Compound & Space group & System & Theory & Remark & Result \\
\hline
one S atom on free-standing pristine graphene & - & at the transition state for passing through & r2SCAN+rVV10 & bonds of the sheet break open; within the noise & harmonic vibrational frequency of the guest, 3rd highest, sheet atoms fixed, negative = imaginary -83 cm⁻¹ \\
Mo & Im$\bar{3}$m & free-standing [110] nanowire (d = 0.42 nm), 4 atoms per unit cell & RPBE on rescaled r2SCAN geometries & this method missed its lab check on elements' work functions & work function Φ 3.46 eV \\
clean Cu$_{2}$O(111) surface & - & C atom (bonded to H and 2 C; one of 3 alike) of intact adsorbed pyridine, areal coverage of 0.81 per square nanometer & r2SCAN ΔSCF on r2SCAN+rVV10 geometries & not checked against measurements; another termination may be more stable; the surface is metastable, as it has a lower form; includes a rearrangement of the slab; less sure, as electrons probably drifted into a level that the hole pulls down & core-level C 1s binding-energy shift relative to C bonded to H and 2 C in gaseous pyridine, a mean over 3 such atoms -0.01 eV; final-state (screening) part of the C 1s shift (relative to C bonded to H and 2 C in gaseous pyridine, a mean over 3 such atoms) -1.59 eV \\
SiH2I adsorbed on Si-terminated PtSi(011) (axes b < a < c) precovered with 17.7 Pt per nm² & - & 1.58 nm² cell & optB88-vdW//rev-vdW-DF2 & the same calculation in rev-vdW-DF2 missed its lab check on clean surfaces; the surface itself rearranges; an adsorbed state may be short-lived & formation energy relative to SiH$_{4}$(g), HI(g) and H$_{2}$(g) -2.35 eV; shift in adsorption energy vs. the clean surface (positive if weaker) -0.54 eV \\
gaseous GaCl3(py) & - & name: trichloro(pyridine)gallium & G0W0@ωB97X-D3(BJ)//ωB97X-D3(BJ) & not checked against measurements & binding energy of occupied level 14, counted from the highest, with levels of like energy grouped 19.3 eV; binding energy of occupied level 15, counted from the highest, with levels of like energy grouped 22.0 eV; binding energy of occupied level 16, counted from the highest, with levels of like energy grouped 23.8 eV; binding energy of occupied level 17, counted from the highest, with levels of like energy grouped 24.5 eV; binding energy of occupied level 18, counted from the highest, with levels of like energy grouped 25.9 eV; binding energy of occupied level 19, counted from the highest, with levels of like energy grouped 26.7 eV \\
hydrogenated amorphous silicon carbide (SiC:H) with 42% H (modelled as Si40C44H60) & - & reaction Si-Si + CH3OH → Si-OCH3 + H-Si of one molecule with one Si-Si bond, at one 2.39 Å bond picked for a low transition state, with the attacked Si bonded to 2 C and 2 Si, and the leaving Si to 1 H, 2 C and 1 Si at angles of 98°, 116° and 116° to the bond & r2SCAN+rVV10 & this method missed its lab check on reaction energies; the glass is a bond-switching model & Gibbs free energy of reaction at 25 °C with each gas at 1 bar 0.23 eV; Gibbs free energy of reaction at 400 °C with each gas at 1 bar 0.97 eV; Gibbs free energy of reaction at 900 °C with each gas at 1 bar 1.91 eV \\
amorphous GaZnO_x (Ga/Zn = 1/5) & - & O atom (neighbours Zn at 1.95 Å (which has 4 O), Zn at 2.02 Å (4 O), Zn at 2.02 Å (4 O), Zn at 2.07 Å (4 O)), non-defective cell, melt-quench realization 1, spectrum broadened by 1 eV, photon energies calibrated using the experimental ZnO peak & LAK with a full core hole on r2SCAN geometries & not checked against measurements; a learned potential made the glass & O K-edge σ$_{abs}$ at peak 1 of 3 0.90 Mb; O K-edge absorption cross section at the 2nd of 3 peaks 1.08 Mb; σ$_{abs}$ at the 3rd of 3 O K-edge peaks 0.40 Mb \\
a shorted capacitor of wurtzite AlN (0001) between V(111) electrodes & - & 8 cation planes thick, bcc V strained to fit the film, abrupt single-domain model, at the interface that the polarization points away from & r2SCAN+rVV10 & not checked against measurements; an electrode reconstructed & interface distance d from the film's terminal cations to the electrode's first atomic layer 2.29 Å; intralayer buckling of the electrode's 1st layer 0.33 Å; net charge of the nearer electrode half by Bader partitioning, normalised to interface area 4.53 e/nm²; mean QTAIM charge of the outermost N atoms in the film -2.22 e; maximum height of the film's N atoms above its outermost cation plane 0.68 Å \\
the gas-phase oxidative addition Pt(CH3)2(CO) + H2O → PtH(CH3)2(OH)(CO) & - & - & PBE0-D3(BJ)//ωB97X-D3(BJ) & the same calculation in ωB97M-V missed its lab check on transition metals' reaction enthalpies; a species has a lower, rearranged form & enthalpy of reaction at 298 K 51.3 kJ mol⁻¹ \\
α-quartz SiO2 & P3221 & Ge on Si's site next to Mg on Si's site, in its lowest form at each charge & DD-r2SCAN & depends on the cell's size; not checked against measurements & minimum principal component of the elastic dipole tensor for q = 0 (positive = expansive) -12.3 eV; intermediate principal elastic dipole component, charge 0 (sign convention: positive = expansive) 9.3 eV; maximum eigenvalue of the elastic dipole tensor P$_{ij}$ for q = 0 (positive = expansive) 17.7 eV \\
non-polar orthorhombic HfO$_{2}$ (space group Pbcn) co-doped with 6.25 cat.% Y and 6.25 cat.% Nb & - & coherent with the (001) plane of the polar phase at 0% biaxial strain, in its own most stable orientation, one SQS supercell (Hf$_{28}$Y$_{2}$Nb$_{2}$O$_{64}$) & r2SCAN+rVV10 & - & average Bader charge per Y atom 2.27 e; average Bader charge per Hf atom 2.74 e; average Bader charge per Nb atom 2.90 e; average Bader charge per O atom -1.36 e \\
amorphous oxide with a metal composition of In:Ga:Zn = 4:1:1 & - & O atom (bonded to 2 In and 1 Ga; 3.62 Å from the defect) at interstitial H (charge -1; as a hydroxyl; nearest metals Zn at 2.4 Å, In at 2.7 Å, In at 3.1 Å, Ga at 3.1 Å and Ga at 3.2 Å) & r²SCAN & not checked against measurements; a learned potential made the glass; it may ionize in a larger cell; metals trap two of the electrons, and in HSE06 such forms are almost never as stable as charge +1; includes a lasting rearrangement of the glass; without the cell's charged background, about 0.2 eV higher per unit of positive charge; with the core hole its sign may differ & ΔE$_{B}$(O 1s, initial state) with respect to the pristine-film O average -0.17 eV; change in the atom's initial-state O 1s binding energy on introducing the defect 0.07 eV \\
cubic O$_{3}$Y$_{2}$ & Ia$\bar{3}$ & fluorine at the oxygen position adjacent to calcium at the yttrium position, charge +1, spin 1/2, on the Y site with 6 O at a mean 2.28 Å, about C1 symmetry, nucleus: Ca with 5 O at 2.28 to 2.48 Å and 1 F at 2.43 Å, part of the defect, 2.48 Å from the atom with the most spin & HSE & the isotropic part lacks core polarization & smallest-magnitude principal value of the ⁴³Ca hyperfine tensor 0.04 MHz; principal ⁴³Ca hyperfine coupling of middle magnitude 1.56 MHz; largest principal ⁴³Ca hyperfine interaction constant by absolute value 1.66 MHz \\
splitting of surface-bound PF into adsorbed fluorine and phosphorus atoms on Al/Ru-terminated RuAl(110) & - & - & r2SCAN+rVV10//rev-vdW-DF2 & not checked against measurements; the slab's lower magnetic state isn't used & energy of reaction with all species adsorbed separately -0.58 eV \\
amorphous GaZnO_x (Ga/Zn = 1/1) & - & O atom (bonded to 2 Ga and 1 Zn; 2.53 Å from the defect) at an O vacancy with one H 2.4 Å away (charge -1; as H on metal; the missing O was bonded to 1 Ga and 2 Zn; the metals nearest to the vacant site are Ga at 1.4 Å, Zn at 1.6 Å, Zn at 1.7 Å, Ga at 3.3 Å and Ga at 3.4 Å) & LAK on r2SCAN geometries & such values missed their lab check; a learned potential made the glass; metals trap two of the electrons & ¹⁷O quadrupole coupling constant (C_Q) 3.15 MHz \\
amorphous oxide with a metal composition of In:Ga:Zn = 1:3:2 & - & O atom (bonded to 2 Ga and 1 Zn; 3.48 Å from the defect) at an O vacancy holding one H (charge +1; as H on metal; the missing O was bonded to 2 Ga and 2 Zn; nearest metals Zn at 1.7 Å, Ga at 1.9 Å, Ga at 2.3 Å, Zn at 2.4 Å and Ga at 3.4 Å) & r²SCAN & not checked against measurements; a learned potential made the glass; without the cell's charged background, about 0.2 eV higher per unit of positive charge; with the core hole its sign may differ & ΔE$_{B}$(O 1s, initial state) with respect to the pristine-film O average 0.13 eV; change in the atom's initial-state O 1s binding energy on introducing the defect 0.00 eV \\
single W adatom on the Al(111) surface alloy with 25 at.% Ti in the outermost layer & - & - & transition-state theory on RPBE with r2SCAN+rVV10's prefactor & not checked against measurements; the added element's arrangement is assumed & k$_{hop}$ per path along the easiest direction (T = 25 °C) 8.5e-05 s⁻¹; k$_{hop}$ per path along the easiest direction (T = 100 °C) 0.19 s⁻¹; k$_{hop}$ per path along the easiest direction (T = 250 °C) 1300 s⁻¹; k$_{hop}$ per path along the easiest direction (T = 400 °C) 170000 s⁻¹ \\
A-La$_{2}$O$_{3}$ & - & nitrogen at the oxygen position adjacent to germanium at the lanthanum position, charge +1, spin 1/2, on the O site with 4 La at a mean 2.39 Å, about C1 symmetry, nucleus: La with 7 O at 2.40 to 2.75 Å, 4.98 Å from the atom with the most spin & PBEsol on HSE06 geometries & this charge is never the stable one & N↑ − N↓ in the atom's Voronoi cell 0.011 electrons \\
unmodified ZrO$_{2}$(001) in the monoclinic phase & - & ordered monolayer of the amine C10H6F17N (R-NH2 → RNH2*, R = 1H,1H,2H,2H-perfluorodecyl), coverage 3.73 molecules nm⁻², 1 per surface cell & optB88-vdW on rev-vdW-DF2 geometries & not checked against measurements; the surface may rebuild to a lower form & grafting energy per molecule from the vapour onto the ungrafted surface (favourable when negative) -2.56 eV \\
Ge at the Ru(0001)/bcc Ta(110) coincidence interface & - & interfacial solute density of one atom per 0.76 nm², 6:5 surface cells in coincidence at 19.5°, tantalum layer strained by 0.2% and -1.8% & r²SCAN & not checked against measurements; an idealized interface, with no sites tried inside the Ta & impurity segregation energy from substitutional solution in bulk ruthenium, energetically most favourable site (negative if bound) -0.55 eV \\
Si-C bond cleavage of SiF$_{3}$-CH=CH$_{2}$ by OH⁻ (aq), a model cluster for low-k dielectric films, pristine or plasma-treated & - & 3 additional explicit H₂O, etchant at 1 mol L⁻¹, alternative pathway (associative) rather than the lowest found & ωB97M-V/C-PCM//B3LYP-D4 & this method missed its lab check; rough, as a constrained structure stands in for a saddle & activation free energy at 25 °C (largest rise from the reactants or any earlier minimum) 124.2 kJ mol⁻¹ \\
baddeleyite-type HfO$_{2}$ & - & silicon at the hafnium position adjacent to silicon at the hafnium position, charge +1, spin 1/2, about C1 symmetry, nucleus: O with 3 Hf at 2.02 to 2.17 Å, 4.8 Å from the atom with the most spin & r2SCAN on HSE06 geometries & - & N↑ − N↓ in the atom's Voronoi cell 0.026 electrons \\
protolytic elimination of HCl from Nb(NH$_{2}$)$_{2}$Cl$_{3}$ + NH$_{3}$ to form Nb(NH$_{2}$)$_{3}$Cl$_{2}$ in the gas phase & - & - & transition-state theory with Eckart tunneling on CCSD(T)//ωB97X-D3(BJ) & the same calculation in ωB97M-V missed its lab check on rates; its basis overbinds saddles with such heavy atoms, so the barrier is probably too low & log10 k$_{HPL}$ at 100 °C (k in cm³/molecule/s) -19.0; log10 k$_{HPL}$ at 200 °C (k in cm³/molecule/s) -17.9; log10 k$_{HPL}$ at 300 °C (k in cm³/molecule/s) -17.2; log10 k$_{HPL}$ at 400 °C (k in cm³/molecule/s) -16.6 \\
amorphous oxide with a metal composition of In:Ga:Zn = 2:3:1 & - & 11 O atoms (those within 4 Å of the defect) at an O vacancy (charge +2; the missing O was bonded to 3 In; nearest metals In at 2.2 Å, In at 2.4 Å, In at 2.7 Å, Ga at 2.8 Å and Zn at 3.3 Å) & r²SCAN & not checked against measurements; a learned potential made the glass; without the cell's charged background, about 0.2 eV higher per unit of positive charge & mean initial-state O 1s core-level shift (CLS) in binding energy vs. the same atoms without the defect 0.13 eV \\
4H-CSi & - & cadmium at the silicon position, 4H polytype, charge 0, spin 1, on the hexagonal site of Si, about Cs symmetry, nucleus: Si with 4 C at 1.83 to 1.90 Å, 1.83 Å from the atom with the most spin, mean of 2 alike & HSE & - & N↑ − N↓ in the atom's Voronoi cell -0.001 electrons; atomic s spin population ρ$_{s}$ (PAW sphere) -0.003 electrons; spin-up minus spin-down p occupation in the atom's PAW sphere -0.006 electrons; d-projected spin magnetization within the atom's PAW sphere 0.006 electrons \\
AlNTi$_{2}$ & P6$_{3}$/mmc & boron interstitial migration, at the energy maximum along the (001) in-plane migration path, 3 Al and 2 Ti around B & r²SCAN & - & ħω of B (softer of two modes perpendicular to the path, fixed host) 60 meV; upper local-mode energy ħω_⊥ of boron transverse to the path (frozen host) 85 meV \\
Pt(111)/wz-AlN(0001)/Pt(111) heterostructure under short-circuit conditions & - & 8 cation planes thick, fcc Pt strained to fit the film, single domain, with 1/3 F added for each outermost cation at its top interface, at the top electrode & r2SCAN+rVV10 & this method missed its lab check; an electrode reconstructed; an interface reacted; includes any change in the interface's bonding & switching-induced shift of the electron injection barrier (P away from minus toward the electrode) 0.20 eV; effective screening length 0.007 Å \\
initially bare monoclinic WO3(001), after adsorbing 2.8 HCl per nm² & - & 1.08 nm² cell & r2SCAN+rVV10 & - & q_O from Bader analysis before modification, averaged over surface O that will bond to 1 added H -0.80 e; mean Bader charge of surface O bonded to 1 added H, after modification -1.08 e \\
Mn-segregated Ir(111)/wz-AlN(000$\bar{1}$) coincidence interface, N-terminated & - & 0.77 nm² of interface per solute atom, surface cell ratio 4:3, relative rotation 30°, residual AlN strain 1% / 1% & r²SCAN & this method missed its lab check; an idealized interface, with no sites tried inside the AlN; the fracture surfaces are metastable; includes a transfer of charge that parted faces wouldn't have & Rice-Wang strengthening energy per solute atom (positive = strengthening, negative = embrittling), solute remaining on the AlN surface -0.91 eV; ΔW$_{sep}$ (solute on the AlN fracture surface) -0.19 J/m^2 \\
amorphous MgSiO3 & - & one He atom, at one cell's bottleneck, in a ring of 2 Mg, 3 Si and 5 O atoms, centred 1.75 Å from the nearest atom of the undisturbed glass, closest contact He to O 2.10 Å & rev-vdW-DF2 on r2SCAN+rVV10 geometries & not checked against measurements; a learned potential made the glass & permeation energy barrier ΔE$_{perm}$ (top of the easiest pathway through the glass, with the free gas as zero) 1.19 eV; overall diffusion barrier along the optimal minimum-energy path (MEP) through the glass, referenced to the lowest-energy site 1.06 eV \\
(110) ZnF$_{2}$ surface & - & ligand transfer F* + SOCl2 → Cl* + SOFCl, which hands Cl to a top Zn atom (originally bonded to 5 F), 1.65 nm² slab cell & ωB97M-V//r2SCAN+rVV10 & r2SCAN+rVV10 missed its lab check on barriers; a lower path may exist & activation barrier relative to the adsorbed state 0.84 eV; E$_{TS}$ − E$_{separated}$ reactants -0.13 eV; reverse barrier from the adsorbed products 0.37 eV \\
Al$_{2}$O$_{3}$ (amorphous) on Ga$_{2}$O$_{3}$($\bar{2}$01) (β phase) & - & O vacancy (charge +2; 4.4 Å into the amorphous Al2O3 from the interface; nearest its centre are Al at 2.1 Å, Al at 2.2 Å and Al at 2.2 Å) in a stack & PBEsol on HSE06 geometries & atoms' shifts narrowly missed their lab check; one small model of the interface; the glass has partly ordered & initial-state O 1s XPS shift produced by the defect at a single atomic site 2.5 Å from its center 1.39 eV; initial-state O 1s XPS shift produced by the defect at a single atomic site 2.7 Å from its center 1.51 eV; initial-state O 1s XPS shift produced by the defect at a single atomic site 2.8 Å from its center 0.92 eV; initial-state O 1s XPS shift produced by the defect at a single atomic site 2.9 Å from its center 1.31 eV; initial-state Al 2p XPS shift produced by the defect at a single atomic site 3.0 Å from its center 0.97 eV; initial-state Al 2p XPS shift produced by the defect at a single atomic site 3.1 Å from its center 0.67 eV \\